At the transition-state theory on rev-vdW-DF2//r2SCAN+rVV10 level, the etch step (*Ge)2(*SiF)SiF + HF(g) → (*Ge)(*SiF)SiF2 + *GeH (HF breaking the Si-Ge back bond; Ge in place of two of the site's Si neighbours) on F-terminated Si(100)-(2×1) (one F per dimer atom) (1.18 nm² cell) (remark: r2SCAN+rVV10 missed its lab check on barriers) shows a log10 of the rate of crossing the barrier in s⁻¹ (from the gas at 1 Torr, per free site, 25 °C) of -13.9, a log10 of the rate of crossing the barrier in s⁻¹ (from the gas at 1 Torr, per free site, 250 °C) of -6.8, a log10 of the rate of crossing the barrier in s⁻¹ (from the gas at 1 Torr, per free site, 600 °C) of -2.8, a log10 of the rate constant of crossing the barrier in s⁻¹ (from the adsorbed state, 25 °C) of -9.7, a log10 of the rate constant of crossing the barrier in s⁻¹ (from the adsorbed state, 250 °C) of -0.4 and a log10 of the rate constant of crossing the barrier in s⁻¹ (from the adsorbed state, 600 °C) of 4.5.

According to transition-state theory on rev-vdW-DF2//r2SCAN+rVV10, the reaction O-GaEt2* + H2O → O-GaEt(OH)* + C2H6 (co-reactant's ligand exchange; following O-H* + GaEt3 → O-GaEt2* + C2H6; the grafted Ga is bonded to one O and one OH of the surface) on silanol-terminated SiO2(101) in the α-cristobalite structure, αOH = 4.9 OH/nm² (single silanols only) (1.63 nm² cell) (remark: r2SCAN+rVV10 missed its lab check on barriers) has a log10 of the rate of crossing the barrier in s⁻¹ (from the gas at 1 Torr, per free site, 100 °C) of -1.9, a log10 of the rate of crossing the barrier in s⁻¹ (from the gas at 1 Torr, per free site, 200 °C) of -1.3, a log10 of the rate of crossing the barrier in s⁻¹ (from the gas at 1 Torr, per free site, 300 °C) of -0.8, a log10 of the rate of crossing the barrier in s⁻¹ (from the gas at 1 Torr, per free site, 400 °C) of -0.5, a log10 of the rate constant of crossing the barrier in s⁻¹ (from the adsorbed state, 100 °C) of -1.2 and a log10 of the rate constant of crossing the barrier in s⁻¹ (from the adsorbed state, 200 °C) of 1.6.